Calculated properties

* Sr2Sb2O2Se3 (C2/c), gap: HSE06, wavelength: 589, thickness: 500: r²SCAN with spin-orbit coupling, by independent particles and with the shift to HSE06's gap, at long wavelengths static refractive index (independent-particle approximation with spin-orbit coupling) 3.04, long-wavelength birefringence in the independent-particle approximation with spin-orbit coupling 1.168
* AgTe (Pnma), gap: HSE06, wavelength: 589, thickness: 30: r²SCAN with spin-orbit coupling, by independent particles and with the shift to HSE06's gap, at long wavelengths static refractive index (independent-particle approximation with spin-orbit coupling) 4.31, long-wavelength birefringence in the independent-particle approximation with spin-orbit coupling 1.340